Simulation summary

CdPb2STe2 [P-3m1] was studied in DFT-r2SCAN, where its V/N equals 30 Å³ per atom.